We ran PBE+D2 on MnZn3 in Pm-3m (remark: not the ground state) and found that its electronic DOS in a window of about ±0.2 eV centered on the Fermi energy is 0.542 states/eV per atom, its mean Fermi velocity ⟨v_F⟩ is 4.969 10⁵ m/s, its spin polarization near E_F is -18.32 % and its largest on-site spin moment is 2.684 μB. In the lab, MnZn3 (α) shows an ordered moment of 2.5 μB (for Mn, neutron diffraction).
We ran PBE+D3(BJ) on MgSnAs₂ in #160 and found that its heat of formation is -0.2 eV atom⁻¹.
When Ti3VC2N2 in Cm (-3.6% biaxial strain in the (001) plane) is calculated with PW91, the theoretical energy gap is 0.0 eV.
We ran DFT-PBEsol on Au₃CdPb in #156 (remark: without LO-TO splitting) and found that its highest Γ-point phonon frequency is 131 cm-1.
When fluorite TiO₂ is calculated with DFT-PBE, the theoretical direct gap E_g,dir is 1.808 eV. Experimentally, TiO2 (anatase, I41/amd) has a smallest direct gap of 3.5 eV.
When WS₃ in #113 (pressurized to 1 GPa) is calculated with PBE+D3(BJ), the a-axis lattice constant is 10.97 Å, the unit-cell edge length c is 3.678 Å, the calculated density is 4.201 g/cc, the mean NN distance is 2.173 Å, the minimum first-shell distance around S is 2.130 Å and the maximum first-shell bond length around sulfur is 2.305 Å.
We ran SCAN on SnGe4Se5 in Cm (-3% biaxial strain in the (001) plane) and found that its average volume per atom is 24 Å³/atom.
We ran DFT-PBEsol on NiCu₃ in #12 and found that its heat of formation is 0.0 eV atom⁻¹.
When RbMg4ScAs4 in P2/m is calculated with HSE03, the theoretical direct gap E_g,dir is 1.056 eV.
When ordered Sn₀.₃Si₀.₇ in #160 is calculated with DFT-PBEsol, the compression modulus is 70 GPa.
We ran DFT-PBEsol on CdSiCS in #156 and found that its average volume per atom is 18 Å³/atom.
When Cu₂TlSe₂ in #139 (with the lattice vectors of Cu₂TlTe₂) is calculated with DFT-PBEsol, the theoretical energy gap is 0.0 eV.